Computed values

| compound | symmetry | method | result |
|---|---|---|---|
| Ba3InBi3 | No. 176 | r2SCAN+rVV10 | V/N 46.7 Å³ per atom |
| Cs2SnI5Cl | No. 107 | HSE06 hybrid DFT | calculated minimum vertical gap between the valence and conduction bands 1.01 eV; calculated band gap including spin-orbit coupling 0.86 eV; calculated minimum vertical band gap in the presence of SOC 0.86 eV |